First-principles data

GeSi5 (P2/c), +1% biaxial strain in the (001) plane by MACE-MPA-0 (machine-learned potential) => energy relative to the unstrained cell 1.596 meV/atom, mean in-plane stress, positive in tension 1.222 GPa
rhombohedral Rb₂KAg₃Sb₂ (R3̄m), ε_biax = -1% in the (101̄0) plane by PET-OMat-S (machine-learned potential) => energy relative to the unstrained cell 0.438 meV/atom, mean in-plane stress, positive in tension -0.205 GPa
hexagonal Mn₃Ge (P6₃/mmc), uniaxially strained by -0.75% along [0001] by MACE-MPA-0 (machine-learned potential) => energy relative to the unstrained cell 0.472 meV/atom, uniaxial stress, positive in tension -1.712 GPa
rhombohedral Si₇Ge₂Sn₅ (R3m), (101̄0) in-plane biaxial strain of -2.4%, no out-of-plane cell relaxation by PET-OMat-S (machine-learned potential) => energy relative to the unstrained cell 14.28 meV/atom, mean in-plane stress, positive in tension -3.815 GPa
monoclinic FeCoPd₄Ni₅ (Cm), ε_biax = +3% in the (001) plane by SevenNet-0 (machine-learned potential) => energy relative to the unstrained cell 8.480 meV/atom, mean in-plane stress, positive in tension 2.632 GPa
monoclinic In₄AlAs₅ (Cm), (100) in-plane biaxial strain of +1.5%, no out-of-plane cell relaxation by PBEsol => energy relative to the unstrained cell 5.010 meV/atom, mean in-plane stress, positive in tension 1.938 GPa
Cu2HgSnS4 (I-42m), -4.5% uniaxial strain along [100] by GAM => energy relative to the unstrained cell 5.836 meV/atom, uniaxial stress, positive in tension -1.707 GPa
orthorhombic NiCo₃Si₈ (Cmmm), ε_biax = -0.8% in the (001) plane by PET-OMAD-S (machine-learned potential) => energy relative to the unstrained cell 1.575 meV/atom, mean in-plane stress, positive in tension -2.618 GPa
monoclinic Ga₆PAs₅ (C2), +3% strain along [100], no Poisson relaxation by SevenNet-0 (machine-learned potential) => energy relative to the unstrained cell 6.234 meV/atom, uniaxial stress, positive in tension 2.809 GPa
cubic Be₅Fe (F4̄3m), uniaxially strained by -1.5% along [001] by LDA => energy relative to the unstrained cell 1.489 meV/atom, uniaxial stress, positive in tension -3.801 GPa
tetragonal Zr₅Ru₄In (P4/mmm), uniaxially strained by +2.4% along [100] by PET-OMAD-S (machine-learned potential) => energy relative to the unstrained cell 6.316 meV/atom, uniaxial stress, positive in tension 4.670 GPa
rhombohedral Sn₇S₂Se₂Te₃ (R3̄m), (0001) in-plane biaxial strain of +2.4%, no out-of-plane cell relaxation by SG4 => energy relative to the unstrained cell 11.34 meV/atom, mean in-plane stress, positive in tension 2.704 GPa
triclinic InGa₃Al₂As₂Sb₄ (P1), uniaxially strained by +1% along [010] by r2SCAN => energy relative to the unstrained cell 0.755 meV/atom, uniaxial stress, positive in tension 0.903 GPa
rhombohedral BaNi₃ (R3̄m), ε_biax = +3% in the (0001) plane by MACE-MPA-0 (machine-learned potential) => energy relative to the unstrained cell 23.05 meV/atom, mean in-plane stress, positive in tension 5.775 GPa
cubic CrRh₃ (Pm3̄m), ε_biax = -2% in the (001) plane by r2SCAN (remark: doubtful) => energy relative to the unstrained cell 14.24 meV/atom, mean in-plane stress, positive in tension -8.475 GPa
C4H9NO2Se (P-1), -1% uniaxial strain along [010] by rVV10 => energy relative to the unstrained cell 0.127 meV/atom, uniaxial stress, positive in tension -0.578 GPa